Simulation summary

According to r2SCAN molecular dynamics, the recoil ejection of HfBr from the surface of reconstructed bare monoclinic HfO2(001) with 2.8 nm⁻² of O sites then each taken by 2 Br (outward normal recoil of the entire HfBr group, E = 15.04 eV (3 Hf-O + 1 Hf-Br bonds to the substrate, Hf depth 2.47 Å from the topmost atom), 1.06 nm² lateral cell, 0 K, 1 trajectory, ejected fragment = kicked atoms + ligands carried along − any that split off) (remark: may be off, as the trajectory didn't conserve energy well) has a kinetic energy of the departing fragment along the normal (at 16.01 fs) of 13.37 eV, a kinetic energy of the departing fragment along the normal (at 32.74 fs) of 10.15 eV, a kinetic energy of the departing fragment along the normal (at 53.48 fs) of 6.91 eV, a kinetic energy of the departing fragment along the normal (at 76.13 fs) of 4.66 eV, a kinetic energy of the departing fragment along the normal (at 106.55 fs) of 2.83 eV and a kinetic energy of the departing fragment along the normal (at 145.48 fs) of 2.07 eV.